[r2SCAN+U] Er5Mo2O12 (C2, no. 5): B/G = 2.36, vl = 5.73 km/s, vt = 2.98 km/s, average elastic wave velocity vm = 3.33 km/s, ΘD = 424 K, minimum lattice thermal conductivity κ_min = 1.2 W m-1 K-1
[r2SCAN+rVV10] BaMg2Bi2 (P-3m1, no. 164): B/G = 1.48, vl = 3.43 km/s, vt = 2.05 km/s, average elastic wave velocity vm = 2.26 km/s, ΘD = 208 K, minimum lattice thermal conductivity κ_min = 0.40 W m-1 K-1
[r2SCAN+U] quadruple perovskite SrCu3Fe4O12 (Im-3) (remark: metallic, and in good metals electrons carry most of the heat): B/G = 2.05, vl = 7.57 km/s, vt = 4.12 km/s, average elastic wave velocity vm = 4.59 km/s, ΘD = 633 K, minimum lattice thermal conductivity κ_min = 1.9 W m-1 K-1
[DFT-r2SCAN] Nb2Ga3 (Fdd2, no. 43) (remark: metallic, and in good metals electrons carry most of the heat): B/G = 1.96, vl = 5.66 km/s, vt = 3.12 km/s, average elastic wave velocity vm = 3.48 km/s, ΘD = 411 K, minimum lattice thermal conductivity κ_min = 1.0 W m-1 K-1
[r2SCAN+rVV10] BaSr2Pt (Cmcm, no. 63) (remark: metallic, and in good metals electrons carry most of the heat): B/G = 1.96, vl = 2.49 km/s, vt = 1.37 km/s, average elastic wave velocity vm = 1.53 km/s, ΘD = 134 K, minimum lattice thermal conductivity κ_min = 0.25 W m-1 K-1
[DFT-r2SCAN] HfZr2NiPd3As4 (Pm, no. 6) (remark: metallic, and in good metals electrons carry most of the heat): B/G = 2.34, vl = 4.91 km/s, vt = 2.56 km/s, average elastic wave velocity vm = 2.87 km/s, ΘD = 328 K, minimum lattice thermal conductivity κ_min = 0.82 W m-1 K-1
[DFT-r2SCAN] La3Co7Ni2 (R-3m, no. 166) (remark: metallic, and in good metals electrons carry most of the heat): B/G = 3.07, vl = 4.21 km/s, vt = 2.01 km/s, average elastic wave velocity vm = 2.26 km/s, ΘD = 269 K, minimum lattice thermal conductivity κ_min = 0.73 W m-1 K-1
[r2SCAN+rVV10] CdZn2Te3 (Cc): B/G = 2.39, vl = 3.63 km/s, vt = 1.88 km/s, average elastic wave velocity vm = 2.11 km/s, ΘD = 202 K, minimum lattice thermal conductivity κ_min = 0.43 W m-1 K-1
[DFT-r2SCAN] Tb3Si2O6Cl5 (C2/m, no. 12): B/G = 1.95, vl = 4.81 km/s, vt = 2.65 km/s, average elastic wave velocity vm = 2.96 km/s, ΘD = 327 K, minimum lattice thermal conductivity κ_min = 0.78 W m-1 K-1
[r2SCAN+rVV10] C14H10CoN6O4 (Cc): B/G = 3.59, vl = 4.04 km/s, vt = 1.82 km/s, average elastic wave velocity vm = 2.05 km/s, ΘD = 277 K, minimum lattice thermal conductivity κ_min = 0.88 W m-1 K-1
[r2SCAN+rVV10] Sr3EuCl8 (I4/mmm, no. 139): B/G = 2.54, vl = 4.20 km/s, vt = 2.14 km/s, average elastic wave velocity vm = 2.39 km/s, ΘD = 235 K, minimum lattice thermal conductivity κ_min = 0.51 W m-1 K-1
[r2SCAN+rVV10] Ba2GaSnP (P2_1/m, no. 11): B/G = 1.75, vl = 3.48 km/s, vt = 1.98 km/s, average elastic wave velocity vm = 2.20 km/s, ΘD = 201 K, minimum lattice thermal conductivity κ_min = 0.39 W m-1 K-1
[DFT-r2SCAN] Nb5W2 (I4/mmm, no. 139) (remark: metallic, and in good metals electrons carry most of the heat): B/G = 4.16, vl = 4.90 km/s, vt = 2.09 km/s, average elastic wave velocity vm = 2.36 km/s, ΘD = 272 K, minimum lattice thermal conductivity κ_min = 0.76 W m-1 K-1
[DFT-r2SCAN] Ba2Rh4InSn3 (P-4m2, no. 115) (remark: metallic, and in good metals electrons carry most of the heat): B/G = 3.37, vl = 3.90 km/s, vt = 1.80 km/s, average elastic wave velocity vm = 2.03 km/s, ΘD = 211 K, minimum lattice thermal conductivity κ_min = 0.51 W m-1 K-1
[DFT-r2SCAN] Hf2PdPt (Amm2, no. 38) (remark: metallic, and in good metals electrons carry most of the heat): B/G = 3.49, vl = 4.06 km/s, vt = 1.85 km/s, average elastic wave velocity vm = 2.08 km/s, ΘD = 234 K, minimum lattice thermal conductivity κ_min = 0.62 W m-1 K-1
[DFT-r2SCAN] HfMn3Rh4 (Im-3m, no. 229) (remark: metallic, and in good metals electrons carry most of the heat): B/G = 2.13, vl = 5.32 km/s, vt = 2.86 km/s, average elastic wave velocity vm = 3.19 km/s, ΘD = 387 K, minimum lattice thermal conductivity κ_min = 1.0 W m-1 K-1